DFT results

ordered In₀.₅Al₁.₅BP₃ in P1, neutral V_{Al} center (site 2 of 3), 24-atom supercell, referenced to the pure elements
functional: r2SCAN+D4
remark: doubtful: the cell, or its vacuum, may be too small for this result
formation energy: 3.25 eV

LuBiO₃ in Pnma, (100) surface plane, thickness t = 12.2 Å
functional: r2SCAN+D3(BJ)
calculated band gap: 2.71 eV

rock salt ScSe in Fm-3m, Re_{Sc} center, x_Re = 12.5%
functional: r²SCAN
density of states within about 0.4 eV of the Fermi level: 0.458 states/eV per atom

KCuF3 in Pm-3m
functional: MVS
density of states within about 0.4 eV of the Fermi level: 0.350 states/eV per atom

Sc₄Sb₂PS in Cmmm
functional: HSE06
calculated band gap: 0.00 eV

TaNb₂Ru₅ in Pbam, Ti_{Ta} center, 1/4 substitution
functional: HSEsol
density of states within about 0.4 eV of the Fermi level: 0.345 states/eV per atom

WRh₃ in C2/m, neutral V_{Rh} center (site 2 of 3), periodic cell with 32 atoms
functional: GGA-PBEsol
density of states within about 0.4 eV of the Fermi level: 0.746 states/eV per atom

Ga7As6Sb in Cm
functional: SCAN0
calculated widest gap near the Fermi level: 1.161 eV
calculated gap between filled and empty levels: 1.161 eV

CaPtGe in P31m
functional: r²SCAN
density of states within about 0.4 eV of the Fermi level: 0.403 states/eV per atom

Ru₂CoAl₃ in P4/mmm, (101) surface plane, thickness t = 5.6 Å
functional: HISS
remark: doubtful: the cells may be in different spin or electronic states, so their differences needn't come from the stated change
density of states within about 0.2 eV of the Fermi level: 0.447 states/eV per atom

NiAl2O4 in I41/amd, Mn substituting for Ni, 1 in 4
functional: r²SCAN
density of states within about 0.4 eV of the Fermi level: 0.468 states/eV per atom
spin polarisation near the Fermi level: -33.78 %
net spin moment of the cell: 9.049 μB
largest spin moment on one atom: 4.422 μB

ordered In₀.₅Ga₀.₅As₀.₅Sb₀.₅ in P222₁, (110) surface plane, thickness t = 13.0 Å
functional: HSE12+SOC
ionization potential: 5.05 eV

CaZnGe₂N₄ in I-4
functional: RPA@r2SCAN
remark: doubtful: it includes the strain energy of another functional's geometry
formation energy: -0.45 eV per atom

Nb₂VAu in P4/mmm, (110) surface plane, thickness t = 11.4 Å
functional: r2SCAN+SOC
remark: doubtful
density of states within about 0.2 eV of the Fermi level: 0.856 states/eV per atom

BaPt₄Al₄ in I4/m
functional: optB86b-vdW
remark: doubtful: it includes the strain energy of another functional's geometry
formation energy: -0.93 eV per atom

HfZrCSb in P-3m1, (11-20) surface plane, thickness t = 6.8 Å
functional: HSE06
work function: 3.79 eV

Cd₄FeOSe₄ in I-4, neutral Hᵢ center, periodic cell with 30 atoms
functional: HSE06
net spin moment of the cell: 11.25 μB
largest spin moment on one atom: 3.509 μB

Y₂ZnAuAl₄ in Pm
functional: r²SCAN
lattice constant a: 4.380 Å
lattice constant b: 6.776 Å
lattice constant c: 5.611 Å
density: 5.939 g/cm³
mean distance to the nearest neighbour: 2.742 Å
mean distance from Zn to its 9 nearest neighbours: 2.816 Å

ScAgGa in P-6m2, Pd_{Ag} center, x_Pd = 8.33%
functional: SOGGA
density of states within about 0.4 eV of the Fermi level: 0.621 states/eV per atom

ZnHg₂Te₃ in Cmc2₁
functional: HSE06
remark: doubtful: it includes the strain energy of another functional's geometry
formation energy: -0.38 eV per atom

Sc4Cu4PO7 in P-3m1, far pair
functional: GGA-PBEsol
remark: doubtful: the moment doesn't fit the electron count, so bands are partly filled on this k-mesh
net spin moment of the cell: 1.625 μB
largest spin moment on one atom: 0.184 μB

Ag5CuSn2 in Fmm2, neutral Cu vacancy, 32-atom cell, from the pure elements
functional: vdW-DF
remark: doubtful: it includes the strain energy of another functional's geometry
formation energy: -0.02 eV

ordered Ga₀.₂Al₀.₈P₀.₈As₀.₂ in Cm, (010) surface plane, thickness t = 3.9 Å
functional: TM
electron affinity: 3.70 eV

YCuBC in P4/nmm, Ni_{Cu} center, 1/8 substitution
functional: TM
remark: doubtful: it includes the strain energy of another functional's geometry
substitution energy: -0.53 eV